Calculated properties

HSE03 gives a 2D sheet of MnCl₂ (remark: not the ground state) a valence band maximum below the vacuum level of 7.5 eV.

PBEsol gives a 2D sheet of Bi₂Te₃ a valence band maximum below the vacuum level of 5.4 eV.

BLYP gives a 2D sheet of ZrTe₂I₂ (in the ThTe₂I₂ lattice) a valence band maximum below the vacuum level of 5.1 eV.

HSE06 gives a 2D sheet of ZrSe₂ a valence band maximum below the vacuum level of 6.0 eV.

PBEsol predicts that a 2D sheet of WSSe (+1.6% equibiaxial in-plane strain) (remark: doubtful) has a valence band maximum below the vacuum level of 5.8 eV.

r2SCAN+D3(BJ) predicts that a 2D sheet of GeP (+0.75% equibiaxial in-plane strain) has a valence band maximum below the vacuum level of 5.9 eV.

PBEsol gives a 2D sheet of BiSbSe₂Te (+3% equibiaxial in-plane strain) a valence band maximum below the vacuum level of 5.8 eV.

optB88-vdW predicts that a 2D sheet of GeBi₂Te₄ (+3% equibiaxial in-plane strain) (remark: doubtful) has a valence band maximum below the vacuum level of 5.0 eV.

PBEsol predicts that a 2D sheet of AlSb has a valence band maximum below the vacuum level of 5.2 eV.

LDA predicts that a 2D sheet of MoS₂ (+2% uniaxial strain along the shortest lattice vector, other dimensions fixed) has a valence band maximum below the vacuum level of 6.1 eV.

WC gives a 2D sheet of PbO (+1.5% equibiaxial in-plane strain) a valence band maximum below the vacuum level of 4.6 eV.

HSE06@PBE gives a sheet of WMoO6 (remark: doubtful) a valence band maximum below the vacuum level of 9.3 eV.

PBE gives a 2D sheet of CrI₃ a valence band maximum below the vacuum level of 5.8 eV.

HSE06@PBE gives a 2D sheet of ZrS₂ (in the SnS₂ lattice) a valence band maximum below the vacuum level of 6.9 eV.

PBEsol gives a sheet of MoTe2 (+2.4% biaxial strain in its plane) a valence band maximum below the vacuum level of 5.0 eV.

PBEsol gives a 2D sheet of MgBr₂ a valence band maximum below the vacuum level of 7.3 eV.

PBEsol predicts that a 2D sheet of Sb₃GaSe₄Te₂ (-0.5% equibiaxial in-plane strain) (remark: doubtful: the k-points may have missed a band edge, or a crossing of bands) has a valence band maximum below the vacuum level of 5.1 eV.

LDA predicts that a 2D sheet of SnSb₂Te₄ has a valence band maximum below the vacuum level of 5.1 eV.

PBEsol predicts that a 2D sheet of GeBrI (+1.5% equibiaxial in-plane strain) (remark: doubtful) has a valence band maximum below the vacuum level of 6.4 eV.

r2SCAN gives a sheet of ZrSSe (remark: doubtful) a valence band maximum below the vacuum level of 6.2 eV.

PBEsol predicts that a 2D sheet of PtSe₂ (uniaxial strain of +0.5% in the sheet plane, transverse to the shortest primitive vector) has a valence band maximum below the vacuum level of 5.7 eV.

r2SCAN+rVV10 predicts that a sheet of VSeTe (+3% uniaxial strain along a shortest lattice vector) has a valence band maximum below the vacuum level of 5.6 eV.

HSE06@PBE gives a sheet of ZrMo2O8 a valence band maximum below the vacuum level of 10.0 eV.

HSE06 predicts that a 2D sheet of ordered Mo₀.₅W₀.₅S₂ (+6% equibiaxial in-plane strain) has a valence band maximum below the vacuum level of 5.9 eV.